Computed values

Ru in Fm-3m, P_Ru at the (111) CTB
functional: r2SCAN
remark: this method missed its lab check; the reference site may not be converged
change in fault energy per 1% of sites, estimated for a dilute random solid solution: 14.0 mJ/m²

Ir in Fm-3m, phosphorus replacing iridium at the intrinsic stacking fault on the (111) plane
functional: r2SCAN
remark: this method missed its lab check; a lower structure may be missing
change in fault energy per 1% of sites, estimated for a dilute random solid solution: -24.3 mJ/m²